Simulation summary

* Ti9TaPd17 (space group I4mm): optB88-vdW density of states within about 0.4 eV of the Fermi energy 0.742 states/eV per atom
* Ga8N (space group I4/mmm): OFR2 density of states within about 0.4 eV of the Fermi energy 0.356 states/eV per atom
* Au2Pd3Sn2 (space group C2/m), Ga dopant on an Au site (Ga_{Au}), 1-in-8 replacement: DFT-PBEsol density of states within about 0.4 eV of the Fermi energy 0.347 states/eV per atom
* Ti2Ag (space group I4/mmm): r²SCAN+SOC density of states within about 0.4 eV of the Fermi energy 0.731 states/eV per atom
* Ca2MgCoRh (space group C2/c): DFT-PBEsol density of states within about 0.4 eV of the Fermi energy 0.771 states/eV per atom, DOS spin polarization near EF -38.93 %, GH 25.09 GPa, Hill Young's modulus EH 66.32 GPa, highest Γ-point phonon frequency of the simulation cell 304.1 cm^-1, largest local magnetic moment (spin contribution) 1.127 μB
* Y6PSe3S2 (space group C2/m), neutral Se on the S site (Se_{S}), calculated in a cell of 36 atoms: DFT-r2SCAN density of states within about 0.4 eV of the Fermi energy 0.370 states/eV per atom
* PtCoO2 (space group R-3m), P substituting for Co, 1 in 7: DFT-HSE06 density of states within about 0.4 eV of the Fermi energy 0.163 states/eV per atom, DOS spin polarization near EF 63.17 %, cell spin magnetic moment 1.556 μB, largest local magnetic moment (spin contribution) 0.331 μB
* Mg2Sc3Ni3 (space group P63/mcm): DFT (LDA) density of states within about 0.4 eV of the Fermi energy 0.812 states/eV per atom
* SrPd3CuB (space group P6/mmm), neutral Pd vacancy defect (Vac_{Pd}), calculated in a cell of 36 atoms: DFT-r2SCAN density of states within about 0.4 eV of the Fermi energy 0.302 states/eV per atom
* Fe7Co (space group P-6m2), Mn dopant on a Fe site (Mn_{Fe}) (site 2 of 4), doped with 14.3% manganese: DFT (LDA) (remark: doubtful: the cells may be in different spin or electronic states, so their differences needn't come from the stated change) density of states within about 0.4 eV of the Fermi energy 1.312 states/eV per atom
* tetragonal spinel ZnV2O4, Mg dopant on a vanadium site (Mg_{V}), 1-in-8 replacement: DFT (LDA) density of states within about 0.4 eV of the Fermi energy 0.581 states/eV per atom, DOS spin polarization near EF -0.29 %, cell spin magnetic moment 1.157 μB, largest local magnetic moment (spin contribution) 1.315 μB
* Sn3SiGe4 (space group Cm): DFT-PBEsol density of states within about 0.4 eV of the Fermi energy 0.124 states/eV per atom
* Nb3W5 (space group Im-3m): DFT-r2SCAN density of states within about 0.4 eV of the Fermi energy 0.509 states/eV per atom
* Nb2WMo4 (space group Fmm2), Ta substituting for Nb (next to 2 Mo, 4 Nb and 2 W), 12.5% Ta: r²SCAN+SOC density of states within about 0.4 eV of the Fermi energy 0.549 states/eV per atom
* Ti3Cu4Al (space group Pmm2), Zn substituting for Al, 1 in 4: DFT-PBEsol density of states within about 0.4 eV of the Fermi energy 0.712 states/eV per atom
* InBi (space group Cmce), neutral Bi-on-In antisite, 32-atom cell: DFT-PBEsol density of states within about 0.4 eV of the Fermi energy 0.561 states/eV per atom
* Ta3Mo5C4N4 (space group Cm), B dopant on a C site (B_{C}) (site 3 of 3), 1-in-8 replacement: DFT-HSE06 density of states within about 0.4 eV of the Fermi energy 0.239 states/eV per atom
* Zr4InSiC2 (space group P-6m2), neutral Zr-on-In antisite, 32-atom cell: r²SCAN+D3(BJ)-ATM density of states within about 0.4 eV of the Fermi energy 0.415 states/eV per atom
* Y2Ni12P7 (space group P-6), Cl dopant on a P site (Cl_{P}) (3-fold site), 1-in-14 replacement: DFT-r2SCAN density of states within about 0.4 eV of the Fermi energy 0.562 states/eV per atom
* MgCdSSe (space group P4/mmm), Au dopant on a Mg site (Au_{Mg}), 1-in-8 replacement: DFT-PBEsol density of states within about 0.4 eV of the Fermi energy 0.125 states/eV per atom
* Sn5Ge3Si4 (space group Pm), P dopant on a Sn site (P_{Sn}) (site 5 of 5), 1-in-10 replacement: DFT (LDA) density of states within about 0.4 eV of the Fermi energy 0.177 states/eV per atom
* TaWSe4 (space group P-6m2), neutral interstitial F (F_{i}), calculated in a cell of 24 atoms: DFT (LDA) density of states within about 0.4 eV of the Fermi energy 0.226 states/eV per atom
* W (space group Pm-3n), La substituting for W (12-fold site), 6.25% La: DFT-PBEsol density of states within about 0.4 eV of the Fermi energy 0.672 states/eV per atom
* Ti3Cr2Si3 (space group P63/mcm), neutral Si vacancy, 32-atom cell: r²SCAN+rVV10 (remark: doubtful: the average over energy may be far from the value at the Fermi level itself, and can even change the other way) density of states within about 0.4 eV of the Fermi energy 0.675 states/eV per atom